O vacancy in the near-interface region of SiO2 on polar-face Al0.25Ga0.75N, 1.4 Å into the a-SiO2 layer from interface 1 with the (0001) metal face of Al0.25Ga0.75N, bonded to 1 Ga and 2 Si
functional: HSE06
remark: one site in one model; includes a wider rearrangement of the stack; not converged with the cell's size; this method missed its lab check
energy of the +2/0 transition level relative to the valence-band edge of Al0.25Ga0.75N: 2.82 eV
depth of the (+2/0) level below the Al0.25Ga0.75N conduction band minimum: 0.90 eV
(+2/0) charge transition level above the VBM of amorphous SiO2: 3.82 eV
trap depth below the conduction band of amorphous SiO2, +2/0 transition: 3.65 eV
energy of the 0/-2 transition level relative to the valence-band edge of Al0.25Ga0.75N: 3.35 eV
depth of the (0/-2) level below the Al0.25Ga0.75N conduction band minimum: 0.37 eV